Simulation summary

Q: What does r²SCAN give for cleavage on the (100) plane of IrO2 in P42/mnm (rutile-type structure, cut between atomic planes 0.53 Å apart, with O outermost on both sides)?
A: The bonds cut per unit area of the cleavage plane is 14.1 per nm² and the longitudinal elastic constant normal to the plane is 339 GPa.